Computed values

Task: estimate the PBEsol on r2SCAN geometries result for substitutional Be on the W site in amorphous W39Si23N38 (site average) (remark: not checked against measurements; a learned potential made the glass; sites were chosen for an easy hop of the host's atom).
Answer: barrier to hop into a neighbouring W vacancy 0.56 eV

Task: estimate the r2SCAN result for substitutional Pd on the W site in amorphous W50Si20N30 (site average) (remark: not checked against measurements; a learned potential made the glass; only 2 sites gave a value; sites were chosen for an easy hop of the host's atom).
Answer: barrier to hop into a neighbouring W vacancy 0.70 eV

Q: What does r2SCAN give for substitutional Na on the W site in amorphous W50Si20N30 (site average) (remark: not checked against measurements; a learned potential made the glass; only 1 site gave a value; sites were chosen for an easy hop of the host's atom)?
A: The barrier to hop into a neighbouring W vacancy is 0.81 eV.

Task: estimate the PBEsol on r2SCAN geometries result for substitutional Ga on the W site in amorphous W50Si20N30 (site average) (remark: not checked against measurements; a learned potential made the glass; only 2 sites gave a value; sites were chosen for an easy hop of the host's atom).
Answer: barrier to hop into a neighbouring W vacancy 0.48 eV